First-principles data

Crystal; Case; Theory; Remark; Activation energy for reaction out of the adsorbed state from the Arrhenius equation at 250 °C [eV]; log10 of the rate constant from the adsorbed state in s⁻¹ at 250 °C; log10(k_rev/s⁻¹) at 250 °C; log10 of the reactive sticking coefficient at 250 °C
model SiOCH: methylated a-SiO2, 2.8 Si-CH3 nm⁻², 1.4 OH nm⁻²; reaction OH* + AcOH → OAc* + H2O (AcOH = acetic acid), 1.45 nm² cell, gas at 10 Pa; transition-state theory on optB88-vdW//r2SCAN+rVV10; "r2SCAN+rVV10 missed its lab check on sticking probabilities; a lower, reacted state exists; one patch of a glass that a learned potential made; the slab may have a lower form"; 0.83; 3.7; 8.2; -5.3